{"compound": "Y4Sb2O", "space_group": "I4/mmm", "method": "GGA-PBE", "remark": "doubtful", "cell volume per atom [A^3/atom]": 25}
{"compound": "Ca2IrCrO6", "space_group": "P-1", "method": "r²SCAN", "maximum spin magnetic moment on a single atom [Bohr magnetons]": 2.730}